Compound & Space group & Method & Remark & Formation energy [eV per atom] \\
\hline
TiPtO4 & Cmmm & r2SCAN+D3(BJ) & - & -2.00 \\
scandium orthoniobate (ScNbO$_4$) & I4$_1$/amd, No. 141 & SevenNet-l3i5+D3(BJ) (machine-learned potential) & - & -2.87 \\
RuWO$_4$ & I4$_1$md, No. 109 & TPSS & doubtful: it includes the strain energy of another functional's geometry & -1.55 \\
MnCo2Pd & P3m1 & HSE & doubtful: it includes the strain energy of another functional's geometry & -0.07 \\
strontium hexafluoroplumbate(IV) (SrPbF$_6$) & R$\bar{3}$, No. 148 & optPBE-vdW & - & -2.83 \\
VMoIr10 & Imm2 & optB88-vdW & doubtful: it includes the strain energy of another functional's geometry & -0.24 \\
SrCaSb$_4$O$_8$ & Cm, No. 8 & r2SCAN+D3(BJ) & - & -2.10 \\
NbMo$_2$Si$_3$C$_6$ & P3m1, No. 156 & PET-OMat-S (machine-learned potential) & - & 0.10 \\
Cd2Al2S2Se3 & P-3m1 & LDA & doubtful: it includes the strain energy of another functional's geometry & -0.80 \\
TaRhAuZn & I$\bar{4}$m2, No. 119 & r²SCAN & - & -0.23 \\
TaPd$_3$Rh$_5$ & Imm2, No. 44 & SevenNet-l3i5 (machine-learned potential) & - & -0.24 \\
ScZrFeGe$_2$ & C2/m, No. 12 & WC & doubtful: it includes the strain energy of another functional's geometry & -0.72 \\